Computed values

Within PBE0-D3(BJ)/SMD//B3LYP-D4, the aqueous cleavage of the Si-C bond of SiF-CH2 at a corner of the cage Si4(CH2)6, whose other corners bear H (a cluster model of SiC) by OH⁻ (3 additional explicit water molecules, 1 M etchant, associative mechanism) (remark: this method missed its lab check) is found to have a Gibbs free energy of the reactant complex relative to the separated reactants at 25 °C of 34.3 kJ mol⁻¹, a ΔG of TS1 for Si-O bond formation at 25 °C with respect to the separate reactants of 87.8 kJ mol⁻¹, a ΔG(separated reactants → intermediate adduct) at 25 °C of 65.1 kJ mol⁻¹, a ΔG‡(TS2) with respect to the separated reactants for Si–C scission with H transfer at 25 °C of 124.5 kJ mol⁻¹ and a ΔG of the product complex vs. separated reactants (25 °C) of -67.0 kJ mol⁻¹. Within ωB97M-V/SMD//B3LYP-D4, the aqueous cleavage of the Si-Si bond of Si(SiH3)(PH2)(OH)-SiH3 (a cluster model of silicon with phosphorus) by HF (3 additional explicit water molecules, 1 M etchant, associative mechanism) (remark: this method missed its lab check) is found to have a Gibbs free energy of the reactant complex relative to the separated reactants at 25 °C of 25.8 kJ mol⁻¹, a Gibbs free energy of the first transition state (Si-F bond formation and 2 H transfers) relative to the separated reactants at 25 °C of 61.1 kJ mol⁻¹, a ΔG(separated reactants → intermediate adduct) at 25 °C of 48.2 kJ mol⁻¹, a second transition-state free energy at 25 °C for silicon–silicon bond cleavage with 2 hydrogen transfers, referenced to infinitely separated reactants of 92.8 kJ mol⁻¹ and a ΔG of the product complex vs. separated reactants (25 °C) of -93.4 kJ mol⁻¹. Within r2SCAN-D4/SMD//B3LYP-D4, the aqueous cleavage of the Sn-O bond of Sn(CH3)(OH)2-OSn(OH)2CH3 (a cluster model of a tin-oxo resist) by HF2⁻ (3 additional explicit water molecules, 1 M etchant, pathway in which the metal first binds the incoming group) (remark: this method missed its lab check; includes the metal's uptake of water; the metal may hold too few waters; forms with a further bridge, which can be much lower, were left out) is found to have a Gibbs free energy of the reactant complex relative to the separated reactants at 25 °C of -0.9 kJ mol⁻¹, a G(first intermediate) − G(separated reactants) at 25 °C (intermediate with the bond intact and a new non-water group on the metal) of -37.0 kJ mol⁻¹, a ΔG‡(TS2) with respect to the separated reactants for Sn–F bond formation at 25 °C of -11.8 kJ mol⁻¹, a ΔG(IM2) relative to isolated reactants (bond unbroken, new metal-bound group other than H₂O, T = 25 °C) of -60.5 kJ mol⁻¹, a relative free energy of TS3 (2 H transfers, 25 °C, isolated reactants = 0) of -42.0 kJ mol⁻¹ and a Gibbs free energy at 25 °C of the 3rd intermediate (bond uncleaved, newly coordinated non-aqua ligand on the metal) minus that of the isolated reactants of -60.0 kJ mol⁻¹. the aqueous cleavage of the Hf-O bond of Hf(OH)3-OHf(OH)3 (a cluster model of HfO2) by HF2⁻ (3 further explicit waters, etchant at 1 mol/L, a path on which the metal first binds the new group) was studied in LC-ωPBE-D3(BJ)/SMD//B3LYP-D4 (remark: this method missed its lab check; includes the metal's uptake of water; the metal may hold too few waters; forms with a further bridge, which can be much lower, were left out), where its Gibbs free energy of the reactant complex relative to the separated reactants at 25 °C equals -48.3 kJ mol⁻¹, its ΔG of TS1 for Hf-F bond formation at 25 °C with respect to the separate reactants equals -38.3 kJ mol⁻¹, its G(first intermediate) − G(separated reactants) at 25 °C (intermediate with the bond intact and a new non-water group on the metal) equals -110.6 kJ mol⁻¹, its G_rel of the 2nd TS (2 H transfers, T = 25 °C, zero at isolated reactants) equals -73.7 kJ mol⁻¹, its ΔG(IM2) relative to isolated reactants (bond unbroken, new metal-bound group other than H₂O, T = 25 °C) equals -114.3 kJ mol⁻¹ and its ΔG(TS3, Hf–F formation) vs. separated reactants at 25 °C equals -80.9 kJ mol⁻¹. Within DLPNO-CCSD(T)/CBS//B3LYP-D4 plus ωB97M-V/SMD solvation, the aqueous cleavage of the Si-N bond of Si(NH2)2F-NHSiH3 (a cluster model of silicon nitride) by HF2⁻ (2 further explicit waters, etchant at 1 mol/L, associative path) (remark: this method missed its lab check) is found to have a Gibbs free energy of the reactant complex relative to the separated reactants at 25 °C of 24.0 kJ mol⁻¹, a ΔG of TS1 for Si-F bond formation at 25 °C with respect to the separate reactants of 50.4 kJ mol⁻¹, a free energy of intermediate 1 (adduct) at 25 °C with respect to the separated reactants of 12.5 kJ mol⁻¹, a G_rel of the 2nd TS (2 H transfers, T = 25 °C, zero at isolated reactants) of 14.4 kJ mol⁻¹, a Gibbs free energy change from the separated reactants to the second intermediate, an adduct, at 25 °C of -30.6 kJ mol⁻¹ and a ΔG(TS3, Si–F formation) vs. separated reactants at 25 °C of 30.4 kJ mol⁻¹. Within r2SCAN-D4/SMD//B3LYP-D4, the aqueous cleavage of the Sn-O bond of Sn(CH3)(OH)2-OSn(OH)2CH3 (a cluster model of a tin-oxo resist) by F⁻ (3 further explicit waters, etchant at 1 mol/L, a path on which the metal first binds the new group) (remark: this method missed its lab check; includes the metal's uptake of water; the metal may hold too few waters; forms with a further bridge, which can be much lower, were left out) is found to have a Gibbs free energy of the reactant complex relative to the separated reactants at 25 °C of 6.4 kJ mol⁻¹, a free energy at 25 °C of the intermediate with the bond unbroken and a new non-aqua ligand on the metal centre, relative to the isolated reactants of -40.4 kJ mol⁻¹, a ΔG_TS2 relative to the free reactants (Sn-O breaking, T = 25 °C) of -5.2 kJ mol⁻¹ and a ΔG of the product complex vs. separated reactants (25 °C) of -12.1 kJ mol⁻¹. Si-O scission by HF₂⁻(aq) in Si(OH)₃-OZr(OH)₃ (Zr silicate cluster) (3 additional explicit water molecules, 1 M etchant, associative mechanism) was studied in LC-ωPBE-D3(BJ)/SMD//B3LYP-D4 (remark: this method missed its lab check; includes the metal's uptake of water; the metal may hold too few waters; forms with a further bridge, which can be much lower, were left out), where its Gibbs free energy of the reactant complex relative to the separated reactants at 25 °C equals -41.5 kJ mol⁻¹, its ΔG of TS1 for Si-F bond formation at 25 °C with respect to the separate reactants equals -4.7 kJ mol⁻¹, its free energy of intermediate 1 (adduct) at 25 °C with respect to the separated reactants equals -11.4 kJ mol⁻¹, its Gibbs free energy of the second transition state (H transfer) relative to the separated reactants at 25 °C equals 9.1 kJ mol⁻¹, its Gibbs free energy change from the separated reactants to the second intermediate, an adduct, at 25 °C equals -12.7 kJ mol⁻¹ and its Gibbs free energy of TS3 (Si-O bond cleavage) relative to the separated reactants at 25 °C equals -8.1 kJ mol⁻¹. the aqueous cleavage of the Ge-H bond of GeH2(GeH3)-H (a cluster model of germanium) by HF (3 further explicit waters, etchant at 1 mol/L, direct path with no adduct) was studied in r2SCAN-D4/SMD//B3LYP-D4 (remark: this method missed its lab check), where its Gibbs free energy of the reactant complex relative to the separated reactants at 25 °C equals 28.9 kJ mol⁻¹, its Gibbs energy of the activated complex minus that of the isolated reactants at 25 °C (Ge–F formation and Ge–H rupture with 4-fold hydrogen transfer) equals 128.8 kJ mol⁻¹ and its ΔG of the product complex vs. separated reactants (25 °C) equals 18.6 kJ mol⁻¹. the aqueous cleavage of the Sn-O bond of Sn(OH)3-OSi(OH)3 (a cluster model of a silicate of Sn) by water (3 extra explicit H2O, pure water, hydrolysis reaction) was studied in ωB97M-V/SMD//B3LYP-D4 (remark: this method missed its lab check; includes the metal's uptake of water; the metal may hold too few waters; forms with a further bridge, which can be much lower, were left out), where its Gibbs free energy of the reactant complex relative to the separated reactants at 25 °C equals -44.8 kJ mol⁻¹ and its ΔG of the product complex vs. separated reactants (25 °C) equals -16.7 kJ mol⁻¹. the aqueous oxidation of the Si-Ge bond of SiH2(GeH3)-GeH3 (a cluster model of SiGe) by peracetic acid with HF (3 more explicit waters, c(etchant) = 1 mol/L, etchant preassembled, oxidation in one step) was studied in r2SCAN-D4/SMD//B3LYP-D4 (remark: this method missed its lab check), where its Gibbs free energy of the reactant complex relative to the separated reactants at 25 °C equals 24.0 kJ mol⁻¹, its Gibbs energy of the transition state relative to the separated reactants (Si-O forms, Ge-O forms, Si-Ge breaks, O-O breaks and 2 H transfers, 25 °C) equals 81.5 kJ/mol and its ΔG of the product complex vs. separated reactants (25 °C) equals -391.7 kJ mol⁻¹. H₃O⁺-mediated Si–N hydrolysis in the SiN_x cluster model Si(NH₂)₃-NHSi(OH)₃ in aqueous acid (3 additional explicit water molecules, 1 M etchant, associative mechanism) was studied in r2SCAN-D4/SMD//B3LYP-D4 (remark: this method missed its lab check), where its Gibbs free energy of the reactant complex relative to the separated reactants at 25 °C equals -23.9 kJ mol⁻¹, its ΔG of TS1 for Si-O bond formation at 25 °C with respect to the separate reactants equals -6.5 kJ mol⁻¹, its free energy of intermediate 1 (adduct) at 25 °C with respect to the separated reactants equals -22.0 kJ mol⁻¹, its Gibbs free energy change from the separated reactants to the second intermediate, an adduct, at 25 °C equals -16.1 kJ mol⁻¹, its relative free energy of TS3 (2 H transfers, 25 °C, isolated reactants = 0) equals -19.8 kJ mol⁻¹ and its Gibbs energy ΔG at 25 °C of the third intermediate (an adduct) referenced to infinitely separated reactants equals -86.4 kJ mol⁻¹. the oxidation of the Si–Ge bond in SiH₂(GeH₃)-GeH₃ (a cluster model of SiGe) by aqueous H₂O₂ in the presence of H₃O⁺ (3 more explicit waters, c(etchant) = 1 mol/L, etchant preassembled, oxidation in one step) was studied in ωB97M-V/C-PCM//B3LYP-D4 (remark: this method missed its lab check), where its Gibbs free energy of the reactant complex relative to the separated reactants at 25 °C equals 32.3 kJ mol⁻¹, its Gibbs energy of the transition state relative to the separated reactants (Si-O forms, Ge-O forms, Si-Ge breaks, O-O breaks and 2 H transfers, 25 °C) equals 137.3 kJ/mol and its ΔG of the product complex vs. separated reactants (25 °C) equals -403.4 kJ mol⁻¹. Within ωB97M-V/C-PCM//B3LYP-D4, the aqueous cleavage of the Si-H bond of SiH(SiH3)2-H (a cluster model of silicon) by HCl (3 further explicit waters, etchant at 1 mol/L, its parts already together, direct path with no adduct) (remark: this method missed its lab check) is found to have a Gibbs free energy of the reactant complex relative to the separated reactants at 25 °C of 36.6 kJ mol⁻¹, a Gibbs energy of the activated complex minus that of the isolated reactants at 25 °C (Si–Cl formation and Si–H rupture with 2-fold hydrogen transfer) of 107.8 kJ mol⁻¹ and a ΔG of the product complex vs. separated reactants (25 °C) of -20.8 kJ mol⁻¹. the reaction of HF with Ge(OH)₂F–SiH₃ (model compound for SiGe) that cleaves the Ge–Si linkage in aqueous solution (3 additional explicit water molecules, 1 M etchant, associative mechanism) was studied in r2SCAN-D4/SMD//B3LYP-D4 (remark: this method missed its lab check), where its Gibbs free energy of the reactant complex relative to the separated reactants at 25 °C equals 17.3 kJ mol⁻¹, its Gibbs free energy of the first transition state (Ge-F bond formation and 2 H transfers) relative to the separated reactants at 25 °C equals 20.8 kJ mol⁻¹, its ΔG(separated reactants → intermediate adduct) at 25 °C equals 11.6 kJ mol⁻¹, its free energy of the second transition state (Ge–Si bond breaking and hydrogen transfer) with respect to the isolated reactants at 25 °C equals 164.2 kJ mol⁻¹ and its ΔG of the product complex vs. separated reactants (25 °C) equals -4.9 kJ mol⁻¹. Within r2SCAN-D4/SMD//B3LYP-D4, the aqueous cleavage of the Si-Si bond of Si(OH)3-SiH3 (a cluster model of silicon) by HF (4 further explicit waters, etchant at 1 mol/L, associative path) (remark: this method missed its lab check) is found to have a Gibbs free energy of the reactant complex relative to the separated reactants at 25 °C of 12.8 kJ mol⁻¹, a ΔG of TS1 for Si-F bond formation at 25 °C with respect to the separate reactants of 48.9 kJ mol⁻¹, a free energy of intermediate 1 (adduct) at 25 °C with respect to the separated reactants of 28.6 kJ mol⁻¹, a Gibbs free energy of TS2 (Si–Si bond cleavage) relative to the separated reactants at 25 °C of 63.6 kJ mol⁻¹, a ΔG(IM2) relative to isolated reactants (bond cleaved, new group on central atom, T = 25 °C) of 43.3 kJ mol⁻¹ and a free energy of the third activated complex (H transfer) relative to the sum of the individual reactant free energies at 25 °C of 42.8 kJ mol⁻¹. Within PBE0-D3(BJ)/SMD//B3LYP-D4, hydrolysis of the Si–N bond in the SiCN cluster model Si(NH₂)₃-N(CH₃)SiH₃ by H2O in aqueous solution (3 additional explicit water molecules, pure water, associative mechanism) (remark: this method missed its lab check) is found to have a Gibbs free energy of the reactant complex relative to the separated reactants at 25 °C of -0.1 kJ mol⁻¹, a ΔG of TS1 for Si-O bond formation at 25 °C with respect to the separate reactants of 77.2 kJ mol⁻¹, a free energy of intermediate 1 (adduct) at 25 °C with respect to the separated reactants of -2.3 kJ mol⁻¹, a Gibbs free energy of the second transition state (H transfer) relative to the separated reactants at 25 °C of 19.4 kJ mol⁻¹, a Gibbs free energy change from the separated reactants to the second intermediate, an adduct, at 25 °C of 16.4 kJ mol⁻¹ and a free energy of the third activated complex (H transfer) relative to the sum of the individual reactant free energies at 25 °C of 52.0 kJ mol⁻¹. Within ωB97M-V/SMD//B3LYP-D4, HF-induced Si–O bond scission in Si(CH₃)₃–OH (low-k OSG cluster model) in water (1 M etchant, +3 explicit H2O, direct reaction, no adduct formed) (remark: this method missed its lab check) is found to have a Gibbs free energy of the reactant complex relative to the separated reactants at 25 °C of 24.5 kJ mol⁻¹, a Gibbs energy of activation Δ‡G at 25 °C referenced to the separated reactants (Si–F bond making, Si–O bond breaking) of 97.5 kJ mol⁻¹ and a ΔG of the product complex vs. separated reactants (25 °C) of 1.5 kJ mol⁻¹. Within r2SCAN-D4/SMD//B3LYP-D4, the breaking of the silicon–oxygen bond of SiF₃-OSiH₃, a cluster mimicking SiO₂, by the F⁻ anion with the NH₄⁺ cation in water (microsolvated by 3 additional H2O, c(preassociated etchant) = 1 mol/L, associative path) (remark: this method missed its lab check) is found to have a Gibbs free energy of the reactant complex relative to the separated reactants at 25 °C of 28.4 kJ mol⁻¹, a free energy of intermediate 1 (adduct) at 25 °C with respect to the separated reactants of -27.9 kJ mol⁻¹, a ΔG‡(TS2) with respect to the separated reactants for Si–O bond formation at 25 °C of -12.1 kJ mol⁻¹, a Gibbs free energy change from the separated reactants to the second intermediate, an adduct, at 25 °C of -27.1 kJ mol⁻¹, a relative free energy of TS3 (3 H transfers, 25 °C, isolated reactants = 0) of -6.9 kJ mol⁻¹ and a Gibbs energy ΔG at 25 °C of the third intermediate (an adduct) referenced to infinitely separated reactants of -6.2 kJ mol⁻¹. Within ωB97M-V/C-PCM//B3LYP-D4, the aqueous cleavage of the Ge-Cl bond of Ge(OH)3-Cl by HF2⁻ (3 further explicit waters, etchant at 1 mol/L, associative path) (remark: this method missed its lab check) is found to have a Gibbs free energy of the reactant complex relative to the separated reactants at 25 °C of 2.6 kJ mol⁻¹, a Gibbs free energy of the first transition state (Ge-F bond formation and H transfer) relative to the separated reactants at 25 °C of 10.0 kJ mol⁻¹, a ΔG(separated reactants → intermediate adduct) at 25 °C of -18.0 kJ mol⁻¹, a ΔG_TS2 relative to the free reactants (Ge-Cl breaking, T = 25 °C) of -13.2 kJ mol⁻¹ and a ΔG of the product complex vs. separated reactants (25 °C) of -33.9 kJ mol⁻¹. Within ωB97M-V/C-PCM//B3LYP-D4, Si(OH)₃-H oxidation at the Si-H bond (oxidant: AcOOH, solvent: water) (with 3 extra water molecules treated explicitly, 1 mol L⁻¹ etchant, oxidation via a multistep mechanism) (remark: this method missed its lab check) is found to have a Gibbs free energy of the reactant complex relative to the separated reactants at 25 °C of 18.1 kJ mol⁻¹, a free energy of intermediate 1 (adduct) at 25 °C with respect to the separated reactants of 70.3 kJ mol⁻¹, a G_rel of the 2nd TS (2 H transfers, T = 25 °C, zero at isolated reactants) of 80.4 kJ mol⁻¹, a Gibbs free energy change from the separated reactants to the second intermediate, an adduct, at 25 °C of 46.3 kJ mol⁻¹ and a ΔG of the product complex vs. separated reactants (25 °C) of -437.1 kJ mol⁻¹. Within ωB97M-V/SMD//B3LYP-D4, the aqueous cleavage of the Si-H bond of SiH(SiH3)2-H (a cluster model of silicon) by HF with acetic acid (microsolvated by 3 additional H2O, c(preassociated etchant) = 1 mol/L, associative path) (remark: this method missed its lab check) is found to have a Gibbs free energy of the reactant complex relative to the separated reactants at 25 °C of 30.4 kJ mol⁻¹, a ΔG(separated reactants → intermediate adduct) at 25 °C of 84.0 kJ mol⁻¹ and a ΔG of the product complex vs. separated reactants (25 °C) of -36.1 kJ mol⁻¹. Within PBE0-D3(BJ)/SMD//B3LYP-D4, Si–Si backbond rupture by OH⁻ in an aqueous medium at a Si(100) site modeled as SiH₂-Si on an edge of a Si10 cage with H termination (3 additional explicit water molecules, 1 M etchant, associative mechanism) (remark: this method missed its lab check) is found to have a Gibbs free energy of the reactant complex relative to the separated reactants at 25 °C of 29.0 kJ mol⁻¹, a ΔG of TS1 for Si-O bond formation at 25 °C with respect to the separate reactants of 57.7 kJ mol⁻¹, a free energy of intermediate 1 (adduct) at 25 °C with respect to the separated reactants of 29.5 kJ mol⁻¹, a Gibbs free energy of TS2 (Si–Si bond cleavage) relative to the separated reactants at 25 °C of 51.4 kJ mol⁻¹, a ΔG(IM2) relative to isolated reactants (bond cleaved, new group on central atom, T = 25 °C) of 26.6 kJ mol⁻¹ and a free energy of the third activated complex (H transfer) relative to the sum of the individual reactant free energies at 25 °C of 34.9 kJ mol⁻¹. Within ωB97M-V/SMD//B3LYP-D4, the aqueous cleavage of the Hf-N bond of Hf(NH2)3-NHHf(NH2)3 (a cluster model of a nitrogen-rich nitride of Hf) by acid hydrolysis with H3O⁺ (3 additional explicit water molecules, 1 M etchant, hydrolysis) (remark: this method missed its lab check; includes the metal's uptake of water; the metal may hold too few waters; forms with a further bridge, which can be much lower, were left out) is found to have a Gibbs free energy of the reactant complex relative to the separated reactants at 25 °C of -483.7 kJ mol⁻¹, a free energy barrier to Hf–N bond breaking measured from the isolated reactants at 25 °C of -447.7 kJ mol⁻¹ and a ΔG of the product complex vs. separated reactants (25 °C) of -458.9 kJ mol⁻¹. the aqueous cleavage of the Si-O bond of Si(OH)2-O in the ring Si(OH)2O(SiH2O)3 (a cluster model of SiO2) by H3PO4 (3 additional explicit water molecules, 1 M etchant, associative mechanism) was studied in ωB97M-V/C-PCM//B3LYP-D4 (remark: this method missed its lab check), where its Gibbs free energy of the reactant complex relative to the separated reactants at 25 °C equals 29.4 kJ mol⁻¹, its ΔG of TS1 for Si-O bond formation at 25 °C with respect to the separate reactants equals 50.6 kJ mol⁻¹, its free energy of intermediate 1 (adduct) at 25 °C with respect to the separated reactants equals 43.5 kJ mol⁻¹, its Gibbs free energy of the second transition state (H transfer) relative to the separated reactants at 25 °C equals 77.1 kJ mol⁻¹, its Gibbs free energy change from the separated reactants to the second intermediate, an adduct, at 25 °C equals 63.6 kJ mol⁻¹ and its ΔG of the product complex vs. separated reactants (25 °C) equals 27.6 kJ mol⁻¹. the aqueous cleavage of the Ga-N bond of Ga(OH)2(H2O)-NHGa(OH)2(H2O) (a cluster model of GaN) by HF2⁻ with NH4⁺ (3 further explicit waters, etchant at 1 mol/L, its parts already together, a path on which the metal first binds the new group) was studied in PBE0-D3(BJ)/SMD//B3LYP-D4 (remark: this method missed its lab check; includes the metal's uptake of water; the metal may hold too few waters; forms with a further bridge, which can be much lower, were left out), where its Gibbs free energy of the reactant complex relative to the separated reactants at 25 °C equals -18.7 kJ mol⁻¹, its ΔG of TS1 for Ga-F bond formation at 25 °C with respect to the separate reactants equals 10.1 kJ mol⁻¹, its G(first intermediate) − G(separated reactants) at 25 °C (intermediate with the bond intact and a new non-water group on the metal) equals -30.5 kJ mol⁻¹, its ΔG‡(TS2) with respect to the separated reactants for Ga–F bond formation at 25 °C equals -4.6 kJ mol⁻¹, its ΔG(IM2) relative to isolated reactants (bond unbroken, new metal-bound group other than H₂O, T = 25 °C) equals -37.0 kJ mol⁻¹ and its Gibbs free energy of TS3 (Ga-N bond cleavage) relative to the separated reactants at 25 °C equals 12.5 kJ mol⁻¹. the aqueous cleavage of the Si-O bond of C8H24O4Si4 (SMILES C[Si]1(C)O[Si](C)(C)O[Si:1](C)(C)[O:2][Si](C)(C)O1, between its mapped atoms) by acid hydrolysis with H3O⁺ (3 additional explicit water molecules, 1 M etchant, associative mechanism) was studied in PBE0-D3(BJ)/SMD//B3LYP-D4 (remark: this method missed its lab check; probably too high, as the hydronium must stay beside the bond), where its Gibbs free energy of the reactant complex relative to the separated reactants at 25 °C equals 18.8 kJ mol⁻¹, its ΔG(separated reactants → intermediate adduct) at 25 °C equals 91.6 kJ mol⁻¹, its free energy of the second transition state (Si–O bond breaking and hydrogen transfer) with respect to the isolated reactants at 25 °C equals 99.0 kJ mol⁻¹ and its ΔG of the product complex vs. separated reactants (25 °C) equals 36.9 kJ mol⁻¹. Within ωB97M-V/C-PCM//B3LYP-D4, the aqueous cleavage of the Ge-S bond of Ge(OH)3-SGeH3 (a cluster model of sulfur-passivated germanium) by HF2⁻ (3 additional explicit water molecules, 1 M etchant, associative mechanism) (remark: this method missed its lab check) is found to have a Gibbs free energy of the reactant complex relative to the separated reactants at 25 °C of 3.9 kJ mol⁻¹, a ΔG of TS1 for Ge-F bond formation at 25 °C with respect to the separate reactants of 34.3 kJ mol⁻¹, a ΔG(separated reactants → intermediate adduct) at 25 °C of 14.1 kJ mol⁻¹, a ΔG_TS2 relative to the free reactants (Ge-S breaking, T = 25 °C) of 49.8 kJ mol⁻¹ and a ΔG of the product complex vs. separated reactants (25 °C) of 2.2 kJ mol⁻¹. Within PBE0-D3(BJ)/SMD//B3LYP-D4, the aqueous cleavage of the Ga-P bond of Ga(OH)2(H2O)-PH2 (a cluster model of GaP) by HF (6 further explicit waters, etchant at 1 mol/L, a path on which the metal first binds the new group) (remark: this method missed its lab check; includes the metal's uptake of water; the metal may hold too few waters) is found to have a Gibbs free energy of the reactant complex relative to the separated reactants at 25 °C of -25.9 kJ mol⁻¹, a ΔG of TS1 for Ga-F bond formation at 25 °C with respect to the separate reactants of 8.9 kJ mol⁻¹, a G(first intermediate) − G(separated reactants) at 25 °C (intermediate with the bond intact and a new non-water group on the metal) of -34.5 kJ mol⁻¹, a G_rel of the 2nd TS (2 H transfers, T = 25 °C, zero at isolated reactants) of 27.5 kJ mol⁻¹, a ΔG(IM2) relative to isolated reactants (bond unbroken, new metal-bound group other than H₂O, T = 25 °C) of -9.2 kJ mol⁻¹ and a ΔG of the product complex vs. separated reactants (25 °C) of -27.4 kJ mol⁻¹. the aqueous cleavage of the Si-H bond of SiH(SiH3)2-H (a cluster model of silicon) by HF2⁻ (4 further explicit waters, etchant at 1 mol/L, associative path) was studied in r2SCAN-D4/SMD//B3LYP-D4 (remark: this method missed its lab check), where its Gibbs free energy of the reactant complex relative to the separated reactants at 25 °C equals 29.9 kJ mol⁻¹, its ΔG of TS1 for Si-F bond formation at 25 °C with respect to the separate reactants equals 72.0 kJ mol⁻¹, its ΔG(separated reactants → intermediate adduct) at 25 °C equals 67.2 kJ mol⁻¹, its free energy of the second transition state (Si–H bond breaking and hydrogen transfer) with respect to the isolated reactants at 25 °C equals 69.1 kJ mol⁻¹ and its ΔG of the product complex vs. separated reactants (25 °C) equals -29.8 kJ mol⁻¹. the wet-etch step in which aqueous OH⁻ cleaves the SiC or SiCO model cluster Si(OH)₂F-CH₂SiH₃ at the Si-C bond (3 additional explicit water molecules, 1 M etchant, associative mechanism) was studied in r2SCAN-D4/SMD//B3LYP-D4 (remark: this method missed its lab check), where its Gibbs free energy of the reactant complex relative to the separated reactants at 25 °C equals -25.0 kJ mol⁻¹, its Gibbs free energy of the first transition state (Si-O bond formation and 2 H transfers) relative to the separated reactants at 25 °C equals 30.2 kJ mol⁻¹, its ΔG(separated reactants → intermediate adduct) at 25 °C equals 1.0 kJ mol⁻¹, its ΔG‡(TS2) with respect to the separated reactants for Si–C scission with H transfer at 25 °C equals 89.1 kJ mol⁻¹ and its ΔG of the product complex vs. separated reactants (25 °C) equals -101.9 kJ mol⁻¹. Within ωB97M-V/C-PCM//B3LYP-D4, Sc-O bond breaking by F⁻(aq) in Sc₂O₃ modeled as a Sc(OH)F(H₂O)-OSc(OH)₂(H₂O) cluster (3 additional explicit water molecules, 1 M etchant, pathway in which the metal first binds the incoming group) (remark: this method missed its lab check; includes the metal's uptake of water; the metal may hold too few waters; forms with a further bridge, which can be much lower, were left out) is found to have a Gibbs free energy of the reactant complex relative to the separated reactants at 25 °C of -95.2 kJ mol⁻¹, a ΔG of TS1 for Sc-F bond formation at 25 °C with respect to the separate reactants of -59.4 kJ mol⁻¹, a free energy at 25 °C of the intermediate with the bond unbroken and a new non-aqua ligand on the metal centre, relative to the isolated reactants of -131.1 kJ mol⁻¹, a ΔG_TS2 relative to the free reactants (Sc-O breaking, T = 25 °C) of -67.0 kJ mol⁻¹ and a ΔG of the product complex vs. separated reactants (25 °C) of -101.7 kJ mol⁻¹. Si-O bond breaking in silicon oxynitride (modeled by the cluster Si(OSiH₃)₂(NH₂)-OSiH₃) by H2O with assistance from H₃PO₄ in aqueous solution (3 additional explicit water molecules, 1 M etchant, associative mechanism) was studied in LC-ωPBE-D3(BJ)/SMD//B3LYP-D4 (remark: this method missed its lab check), where its Gibbs free energy of the reactant complex relative to the separated reactants at 25 °C equals 16.7 kJ mol⁻¹, its ΔG of TS1 for Si-O bond formation at 25 °C with respect to the separate reactants equals 27.8 kJ mol⁻¹, its free energy of intermediate 1 (adduct) at 25 °C with respect to the separated reactants equals 6.9 kJ mol⁻¹, its Gibbs free energy of the second transition state (H transfer) relative to the separated reactants at 25 °C equals 19.5 kJ mol⁻¹, its Gibbs free energy change from the separated reactants to the second intermediate, an adduct, at 25 °C equals -4.9 kJ mol⁻¹ and its Gibbs free energy of TS3 (Si-O bond cleavage and H transfer) relative to the separated reactants at 25 °C equals 23.8 kJ mol⁻¹.